Calculated properties

Crystal  System  Functional  Result
layered hexagonal phase of Zn$_{0.67}$Mg$_{0.33}$O with indium on 8.33% of the cation sites and a compensating cation-vacancy concentration of 4.17% of those sites, constrained to stay flat  stress-free, one quasi-random Zn26Mg16In4O48 cell  r2SCAN+rVV10  average Bader charge of Zn 1.30 e; average Bader charge of Mg 1.74 e; average Bader charge of In 1.88 e; average Bader charge of O -1.44 e
wurtzite ZnO with Cd on 25% of the cation sites  (0001) film at -3% biaxial strain, one quasi-random Zn36Cd12O48 cell  r2SCAN+rVV10  average Bader charge of Zn 1.28 e; average Bader charge of Cd 1.21 e; average Bader charge of O -1.26 e